Simulation summary

formula & case & functional & remark & result \\
\hline
aqueous reaction in which F⁻ breaks the Ge-Ge bond of the Ge model cluster Ge(GeH3)(OH)2-GeH3 & 2 extra explicit H2O, [etchant] = 1 M, direct, adduct-free alternative to the lowest pathway found & PBE0-D3(BJ)/SMD//B3LYP-D4 & this method missed its lab check; ωB97M-V's barriers for Ge and SiGe are far above those from measured etch rates & Gibbs energy of activation at 25 °C taken as the largest increase from the reactants or any preceding minimum 103.0 kJ mol⁻¹ \\
Si–H bond-breaking reaction of silicon with HF in aqueous media (cluster model: Si(SiH3)3–H) & 2 extra explicit H2O, [etchant] = 1 M, associative pathway & r2SCAN-D4/SMD//B3LYP-D4 & this method missed its lab check; in ωB97M-V/SMD it lies below a neighboring minimum, so is no barrier from that side & Gibbs activation energy ΔG‡ of TS1 measured from the separate reactants (2 H transfers with formation of the Si-F bond, 25 °C) 110.0 kJ mol⁻¹ \\
Ba_Al at the 180° (11-20) domain wall in wurtzite AlN & inversion domain boundary of armchair type, q = -1, areal defect density 1/(107 Å²) & HSE06 on r2SCAN+rVV10 geometries & not checked against measurements; uncorrected for its images' field, which can attract the wall & abs(ΔE) between the two domains 0.000 eV \\
clean Co(0001) surface & F atom (in F5W; bonded to W, and to Co of the surface; F-W 2.01 Å, F-surface Co 2.09 Å; one of 2 alike) of the adsorbed product of the step WF6 → WF5* + F*, at a coverage of 1.19/nm² & PBEsol ΔSCF on r2SCAN+rVV10 geometries & not checked against measurements; the product may have lower forms & ΔBE(F 1s) vs. F bonded to W in WF6(g) (adsorbate-free surface work function Φ added) -4.29 eV \\
atomic Al adsorbed on Al-terminated Al3Ti(110) precovered with 17.1 Al per nm² & 1.4 nm² cell & RPBE//rev-vdW-DF2 & the same calculation in rev-vdW-DF2 missed its lab check on clean surfaces; the surface itself rearranges; the layer rearranges into a higher form than its reference, and a lower one may exist & ΔEf (reference: Al(s)) 0.62 eV; shift in adsorption energy vs. the clean surface (positive if weaker) 0.59 eV \\
free-standing (100) slab of antipolar orthorhombic (Pbca) HfO2 with 6 cation layers & orientation referred to a 10.0 Å × 5.2 Å × 5.0 Å cell, in-plane strain εxx = εyy = +1.5%, uncovered faces & r2SCAN+rVV10 & not checked against measurements; it may have no barrier to the lower form; only metastable & E_rel with respect to the lowest minimum located for this film 39 meV per cation \\
SrTiO3(001) (tetragonal, SrO-terminated), bare before adsorption of 7.4 HBr per nm² & surface area of 1.21 nm² per cell & r2SCAN+rVV10 & a rebuilt layer, which a real surface needn't reach & number of severed backbonds in the slab cell 18 \\
P on Si's site with added H near the interface of SiO2 on the polar faces of 4H-SiC & 0.8 Å into the 4H-SiC from interface 1, the Si face, (0001), of 4H-SiC against SiO2 & TASK & one site in one model; its depth differs with its charge; the same calculation in HSE06 missed its lab check & (+1/0) charge transition level above the VBM of 4H-SiC 2.52 eV \\